At the r2SCAN level, ScIr₃B (Pm3̄m, cubic) shows a modulus of rigidity (G) of 132 GPa and an elastic modulus of 338 GPa. At the r2SCAN+rVV10 level, olivine-type Mg₂SiS₄ shows a modulus of rigidity (G) of 34 GPa and an elastic modulus of 87 GPa.